Cu3SbSe4 (I-42m); r2SCAN meta-GGA; cell length a 5.664 Å; lattice constant c 11.29 Å; density 5.760 g/cc; mean nearest-neighbor separation 2.426 Å [experiment: a = 5.654, c = 11.256 Å (tetragonal), density 6 g/cm³ (298 K, pycnometric)]
selenium monosulfide (SeS) (P1), (010) in-plane biaxial strain of +3%, no out-of-plane cell relaxation; r2SCAN+rVV10 (remark: doubtful: it relaxed to a cell whose proportions differ from the given one's by over 8%); strain energy Es 10.72 meV atom⁻¹; average in-plane normal stress (+ tensile, − compressive) 2.103 GPa
WOF₃ (Cmcm), (100) plane strained biaxially by +0.8%; HSE06 hybrid DFT; computed band gap Eg 0.0 eV
2H-SiC (P63mc), +2.4% uniaxial strain along [1-100]; evGW0@r2SCAN; computed band gap Eg 3.3 eV [experiment: unstrained SiC (2H, P63mc): band gap 3.3 eV]